First-principles data

We ran r2SCAN+rVV10 on the band of the bend of OH bonded to Si and Zn (one mode per cell) at the reacting site before the step Zn-O-H* + HfCl4 → Zn-O-HfCl3* + HCl (earlier: ZnMe2 binds at O-H and loses Me as CH4, then H2O replaces the grafted group's Me with OH, releasing CH4) on Q³ α-cristobalite SiO₂(101) surface (4.9 SiOH nm⁻²) (slab model with a cell area of 1.6 nm²) (remark: not checked against measurements) and found that its infrared intensity (per cell, field normal to the surface) is 38 km/mol.

We ran GGA-PBEsol on the band of the wag of NH2 bonded to Hf and Si (mixed with the twist of NH2 bonded to Hf and Si; the highest in wavenumber of 4 such; one mode per cell) at the reacting site after the step N-H* + HfBr4 → N-HfBr3* + HBr on NH₂/NH-terminated β-Si₃N₄(0001) (6.0 NH₂ nm⁻², 6.0 NH nm⁻²) (slab model with a cell area of 1.5 nm²) (remark: not checked against measurements; the product may have lower forms) and found that its infrared intensity (per cell, field normal to the surface) is 38 km/mol.